Computed values

Formula; System; Method; Remark; log10 k at 100 °C (high-pressure limit, k in cm³ molecule⁻¹ s⁻¹); log10 k at 200 °C (high-pressure limit, k in cm³ molecule⁻¹ s⁻¹); log10 k at 300 °C (high-pressure limit, k in cm³ molecule⁻¹ s⁻¹); log10 k at 400 °C (high-pressure limit, k in cm³ molecule⁻¹ s⁻¹)
gas-phase reaction MoF6 + Si(CH3)(OSiH3)3 → Mo(CH3)F5 + SiF(OSiH3)3; "second reactant: a molecular model of a methyl; surface modeled: a low-k organosilicate"; transition-state theory with Eckart tunneling on PBE0-D3(BJ)//ωB97X-D3(BJ); not checked against measurements; -44.5; -38.5; -34.6; -31.8